compound; space group; case; method; remark; result; experiment
VSi₂; Cmcm, #63; -; r²SCAN; -; theoretical energy band gap 0.00 eV; VSi2 (P6222): band gap 0 eV (a metal, no gap)
Ba₂AgBiO₆; Fm3̄m, #225; neutral O vacancy defect; r²SCAN+rVV10; -; ΔM_tot per vacancy 0.00 μB; -
AgCuGa₂Te₂Se₂; C2, #5; -; r²SCAN+rVV10; -; "G 22 GPa; Young's modulus of elasticity 59 GPa"; -
Sr₃Cu₂F₁₂; Ia3̄d, #230; -; r²SCAN; the magnetic order is undecided; "largest local moment 1.21 μB; magnetic polarization J 0.00 T; magnetic energy difference ΔE = E_other − E_FM (lowest-energy other order) -1 meV per magnetic atom"; -